Computed values

[PBE] SrZn2Si2 in Imm2, (010) face, d_slab = 8.9 Å: work function φ = 3.48 eV